[HSE06+D3] chalcopyrite silver aluminium telluride: formation energy per atom = -0.39 eV per atom
[PET-MAD, by classical dynamics at 300 K] Y4GeTe3 [Cmmm, orthorhombic], temperature: 1600: αL(300 K) from MD with a universal MLIP = 13.3 ×10⁻⁶ K⁻¹
[r²SCAN+rVV10] CuGeAsTe [R3m, rhombohedral], point defect B(i) (remark: with the framework broken): Eb of one added B atom = -1.67 eV
[the study of a defect (r²SCAN, against HSE06's band edges, with one trapped carrier's self-interaction removed)] Sn5W8O22 [P63/m, hexagonal], point defect Mo(W): defect formation energy (DFE) with EF at the center of the band gap, under defect-favoring growth conditions = 0.03 eV